First-principles data

r2SCAN+D4 gives TiTaSe (P4/nmm, #129) an enthalpy of formation of -0.86 eV per atom.

r2SCAN gives La2O2(O2) (C2/m, #12) a G of 53 GPa and a modulus of elasticity of 141 GPa.

r2SCAN+rVV10 gives Sn5Se2I6 (C2/m, #12) a K_0 of 21 GPa.

r2SCAN predicts that Nb5Sn (Cmmm) has a K_0 of 170 GPa.

r2SCAN predicts that a neutral vacancy on the gallium sublattice in Ca4Ga2N (I4_1/amd, #141) has a ΔM_tot per vacancy of 0.00 Bohr magnetons.

r2SCAN gives CrB-type YbSi a theoretical density of 7.67 g/cm3, a decomposition energy (negative if stable) of -41 meV atom⁻¹, an atomisation energy per atom of 4.08 eV per atom and a D(E_F) of 0.99 per eV per atom. Experimentally, it has a density of 8.169 g/cm³ (X-ray).

DD-r2SCANH with spin-orbit coupling predicts that Ba3Pb2MgO8 (Pm, #6) has a calculated bandgap of 3.29 eV.

r2SCAN+rVV10 predicts that Ca2GaSnN (P2_1/m, #11) has an average volume per atom of 22.1 Å^3/atom.

PBEsol predicts that B1 ScS has an enthalpy of formation of -2.01 eV per atom. Experiment gives ScS (Fm-3m) a formation enthalpy of -413 kJ/mol (NaCl type, 298 K).

r2SCAN+U predicts that the (010) surface of ZnWO4 (P2/c) has a surface energy γ of 0.48 J m⁻².

r2SCAN+rVV10 predicts that Mg2Sn2Sb3P (C2, #5) has a lowest antisite pair formation energy of 0.64 eV.

r2SCAN gives CaFeP (P4/nmm, #129) an average volume per atom of 17.8 Å^3/atom.

r2SCAN predicts that Rh3SnBi2 (Cmcm) has an average volume per atom of 20.4 Å^3/atom.

RPBE predicts that Sr2Ni5Zn12 (R-3m, #166) (compare: elements) has a V_0 (RPBE) of 16.51 Å^3/atom and a RPBE formation energy of -0.205 eV per atom.

r2SCAN predicts that LiLa2S3 (Pnma, #62) (remark: the magnetic order is undecided) has a largest local moment of 0.12 Bohr magnetons, a volume magnetization μ_0M of 0.05 T and a magnitude of the spin polarization at the Fermi level of 41 %.

r2SCAN gives Zr6Ni2N (C2/m) a crystal elongation from the Wulff construction of 1.01, a Wulff shape flatness of 1.024, a fractional area of the dominant set of symmetry-equivalent faces on the Wulff polyhedron of 27 %, an average surface energy of the equilibrium crystal shape of 1.89 J m⁻², an E_f of a 5 nm nanoparticle of -0.405 eV per atom and an equilibrium crystal shape (ECS) sphericity Ψ of 0.95.